{"compound": "rhombohedral Mg2Be2Se3Te", "space_group": "R3m", "system": "[1-100] axis strained uniaxially by -1%", "method": "DFT-PBEsol", "remark": "doubtful", "average high-frequency dielectric constant": 5.949, "zero-frequency electronic refractive index (directional average)": 2.439}
{"compound": "cubic tetranickel nitride", "system": "(001) plane strained biaxially by +2.4%, remaining dimensions unchanged", "method": "DFT (LDA)", "net magnetization [μB/atom]": 0.3}
{"compound": "monoclinic Zn2CdSeTe2", "space_group": "P2", "system": "[010] axis strained uniaxially by +2.4%", "method": "DFT (LDA)", "remark": "without LO-TO splitting", "highest phonon wavenumber at q = 0 (without LO–TO splitting) [cm⁻¹]": 204}
{"compound": "orthorhombic Cu2GeSeTe2", "space_group": "Cmc2_1", "method": "DFT-r2SCAN", "cell parameter a [Å]": 12.44, "unit-cell parameter b [Å]": 7.090, "lattice parameter c [Å]": 6.810, "mass density [g/cm³]": 5.903, "average nearest-neighbor distance ⟨dNN⟩ [Å]": 2.467}